Computed values

We ran optB88-vdW on Cd₂Zn₂S₃Se in Cmm2 and found that its volume is 23.4 Å³/atom.
When TaAu₂Cu in P4mm is calculated with MS-PBEl (remark: doubtful), the mean Fermi velocity is 4.788 10⁵ m/s.
When Ti2Pt in I4/mmm is calculated with HSE03, the lowest optical phonon at the zone centre (negative if imaginary) is 142.5 cm⁻¹.
We ran TPSS on Sc2InYN4 in Cmmm and found that its electron effective mass is 0.30 m_e.
When LiO₈ in Cm (at 3 gigapascals) is calculated with DFT-r2SCAN, the lattice constant a is 7.808 Å, the lattice constant b is 5.743 Å, the lattice constant c is 4.864 Å, the density is 2.604 g/cm³, the mean distance to the nearest neighbour is 1.310 Å and the shortest distance from Li to its first shell of neighbours is 2.003 Å.
When Hf₂SnSiO₈ in Cmm2 is calculated with DFT-r2SCAN, the volume is 11.1 Å³/atom.
We ran DFT-HSE06 on ScPdSn in F4̄3m and found that its elastic constant C44 is 31.66 GPa, its Poisson's ratio (Hill average) is 0.350, its longitudinal speed of sound in a polycrystal is 4.617 km/s, its transverse speed of sound in a polycrystal is 2.218 km/s and its elastic Debye temperature is 266.9 K.
When NiRuAl₂ in I4̄m2 is calculated with DFT-PBEsol (remark: doubtful: the cell is unstable against strain in DFT), the elastic constant C11 is 163.9 GPa, the elastic constant C12 is 278.8 GPa, the elastic constant C13 is 128.3 GPa, the elastic constant C33 is 281.2 GPa and the elastic constant C44 is 76.78 GPa.